* KAgBr2 (P-3m1), (10-10) surface, 7.3 Å film: HSE06@PBE theoretical direct band gap 3.670 eV